DFT results

compound  space group  theory  remark  E_f [eV per atom]
Sn3Ge2Se10  C2/m, monoclinic  PET-OMat-S (machine-learned potential)  doubtful: it includes the strain energy of another functional's geometry  -0.23